crystal & functional & remark & result \\
\hline
glassy Si$_{0.78}$B$_{0.22}$O$_{0.68}$N$_{0.8}$ & r²SCAN with HSE06's shift & a learned potential made the glass & calculated Tauc gap 4.59 eV; n(633 nm) 1.744 \\
glassy Ge$_{44}$Te$_{23}$Si$_{21}$Se$_{12}$ & r²SCAN+rVV10 & a learned potential made the glass & ρ 4.730 g/cm³; Young modulus 47.1 GPa; mean coordination 3.30; average nearest-neighbor bond length 2.500 angstrom; energy of formation 0.0477 eV/atom \\
glassy In$_{2}$O$_{3}$/ZnO/Ga$_{2}$O$_{3}$-doped SnO$_{2}$ (6.6 mol% In$_{2}$O$_{3}$, 6.6 mol% ZnO and 3.3 mol% Ga$_{2}$O$_{3}$) & r²SCAN with HSE06's shift & a learned potential made the glass & calculated Tauc gap 2.20 eV; n(633 nm) 2.085 \\
glassy Al$_{2}$O$_{3}$-Ta$_{2}$O$_{5}$-La$_{2}$O$_{3}$ (33 mol% Ta$_{2}$O$_{5}$ and 20 mol% La$_{2}$O$_{3}$, balance Al$_{2}$O$_{3}$) & r²SCAN+rVV10 & a learned potential made the glass & ρ 5.769 g/cm³; Young modulus 106 GPa; mean cation coordination number 5.46; average nearest-neighbor bond length 2.053 angstrom; energy of formation -3.27 eV/atom \\
amorphous C92H8 at 3.189 g/cm³ & r²SCAN+rVV10 & a learned potential made the glass & Young modulus 790 GPa; mean coordination 3.82; average nearest-neighbor bond length 1.527 angstrom; energy of formation 0.533 eV/atom; pressure 14 GPa \\
amorphous Nb54Ti46 oxide & r²SCAN with HSE06's shift & a learned potential made the glass & calculated Tauc gap 4.14 eV; n(633 nm) 2.290 \\
glassy C$_{0.6}$Si$_{0.4}$ (2.815 g/cc) & r2SCAN & a learned potential made the glass & static dielectric constant ε$_{0}$ 13.3 \\
glassy Al$_{2}$O$_{3}$-doped ZnO (11.1 mol% Al$_{2}$O$_{3}$) & r²SCAN with HSE06's shift & a learned potential made the glass & n(633 nm) 1.928 \\
glassy Si$_{0.49}$C$_{0.23}$N$_{0.19}$H$_{0.09}$ (2.643 g/cc) & r2SCAN & a learned potential made the glass & static dielectric constant ε$_{0}$ 11.3 \\
glassy Nb$_{2}$O$_{5}$-GeO$_{2}$-TiO$_{2}$ (28.2 mol% Nb$_{2}$O$_{5}$ and 21.8 mol% TiO$_{2}$, balance GeO$_{2}$) & r2SCAN & a learned potential made the glass & static dielectric constant ε$_{0}$ 13.5 \\
glassy Ti$_{0.62}$Ge$_{0.27}$Zr$_{0.11}$O$_{2}$ & r2SCAN & a learned potential made the glass & static dielectric constant ε$_{0}$ 21.1 \\
glassy Nb$_{2}$O$_{5}$-doped HfO$_{2}$ (11.1 mol% Nb$_{2}$O$_{5}$) & r²SCAN+rVV10 & a learned potential made the glass & ρ 8.477 g/cm³; Young modulus 139 GPa; mean cation coordination number 6.47; average nearest-neighbor bond length 2.089 angstrom; energy of formation -3.54 eV/atom \\
glassy Hf$_{0.66}$Ti$_{0.2}$Zr$_{0.08}$Si$_{0.06}$O$_{2}$ & r²SCAN+rVV10 & a learned potential made the glass & ρ 7.771 g/cm³; Young modulus 141 GPa; mean cation coordination number 6.24; average nearest-neighbor bond length 2.064 angstrom; energy of formation -3.59 eV/atom \\
glassy Te$_{52}$S$_{26}$Sn$_{12}$Ga$_{10}$ & r²SCAN with HSE06's shift & a learned potential made the glass & n(1550 nm) 4.156 \\
glassy Ta$_{2}$O$_{5}$-HfO$_{2}$-SiO$_{2}$ (37 mol% Ta$_{2}$O$_{5}$ and 24.7 mol% SiO$_{2}$, balance HfO$_{2}$) & r2SCAN & a learned potential made the glass & static dielectric constant ε$_{0}$ 13.9 \\
glassy In$_{0.66}$Sn$_{0.34}$O$_{1.67}$ & r²SCAN+rVV10 & a learned potential made the glass & ρ 6.731 g/cm³; Young modulus 108 GPa; mean cation coordination number 5.68; average nearest-neighbor bond length 2.126 angstrom; energy of formation -1.78 eV/atom \\
glassy TiO$_{2}$-Ta$_{2}$O$_{5}$-ZrO$_{2}$ (20.5 mol% Ta$_{2}$O$_{5}$ and 12 mol% ZrO$_{2}$, balance TiO$_{2}$) & r²SCAN with HSE06's shift & a learned potential made the glass & calculated Tauc gap 4.18 eV; n(633 nm) 2.288 \\
glassy Ta$_{2}$O$_{5}$-GeO$_{2}$ (41.3 mol% GeO$_{2}$, balance Ta$_{2}$O$_{5}$) & r2SCAN & a learned potential made the glass & static dielectric constant ε$_{0}$ 14.9 \\
glassy HfO$_{2}$-SrO (42 mol% SrO, balance HfO$_{2}$) & r²SCAN+rVV10 & a learned potential made the glass & ρ 7.141 g/cm³; Young modulus 92.9 GPa; mean cation coordination number 6.27; average nearest-neighbor bond length 2.308 angstrom; energy of formation -3.57 eV/atom \\
glassy ZrO$_{2}$-Ta$_{2}$O$_{5}$-Y$_{2}$O$_{3}$ (26.5 mol% Ta$_{2}$O$_{5}$ and 6 mol% Y$_{2}$O$_{3}$, balance ZrO$_{2}$) & r²SCAN+rVV10 & a learned potential made the glass & ρ 6.551 g/cm³; Young modulus 122 GPa; mean cation coordination number 6.29; average nearest-neighbor bond length 2.092 angstrom; energy of formation -3.41 eV/atom \\
amorphous Si66Al34 oxynitride with 7% N & r²SCAN with HSE06's shift & a learned potential made the glass & calculated Tauc gap 6.22 eV; n(633 nm) 1.552 \\
amorphous Al58Sc34Hf8 oxide & r2SCAN & a learned potential made the glass & static dielectric constant ε$_{0}$ 12.3 \\
glassy SnO$_{2}$-ZnO-Al$_{2}$O$_{3}$ (34.2 mol% ZnO and 3.6 mol% Al$_{2}$O$_{3}$, balance SnO$_{2}$) & r²SCAN with HSE06's shift & a learned potential made the glass & n(633 nm) 2.056 \\
glassy S$_{61}$As$_{39}$ & r2SCAN & a learned potential made the glass & static dielectric constant ε$_{0}$ 8.20 \\
amorphous As42Ge18Te40 & r²SCAN with HSE06's shift & a learned potential made the glass & n(1550 nm) 3.861 \\
amorphous Si79B16Ti5 oxide & r²SCAN+rVV10 & a learned potential made the glass & ρ 2.239 g/cm³; Young modulus 58.0 GPa; mean cation coordination number 3.83; average nearest-neighbor bond length 1.598 angstrom; energy of formation -2.91 eV/atom \\
glassy Ge$_{33}$S$_{30}$Se$_{29}$Si$_{8}$ & r2SCAN & a learned potential made the glass & static dielectric constant ε$_{0}$ 12.8 \\
amorphous Ta74Hf26 oxide & r²SCAN+rVV10 & a learned potential made the glass & ρ 8.025 g/cm³; Young modulus 106 GPa; mean cation coordination number 5.87; average nearest-neighbor bond length 2.003 angstrom; energy of formation -3.19 eV/atom \\
amorphous La48Si47Y5 oxide & HSE06 & a learned potential made the glass & calculated gap with tail states 5.67 eV \\
glassy Ti$_{0.73}$Ge$_{0.21}$Hf$_{0.06}$O$_{2}$ & r²SCAN with HSE06's shift & a learned potential made the glass & calculated Tauc gap 4.16 eV; n(633 nm) 2.235 \\
glassy In$_{0.7}$Zn$_{0.3}$O$_{1.35}$ & r²SCAN+rVV10 & a learned potential made the glass & ρ 6.663 g/cm³; Young modulus 108 GPa; mean cation coordination number 5.23; average nearest-neighbor bond length 2.117 angstrom; energy of formation -1.72 eV/atom \\
amorphous In55Zn24Zr21 oxide & r2SCAN & a learned potential made the glass & static dielectric constant ε$_{0}$ 17.9 \\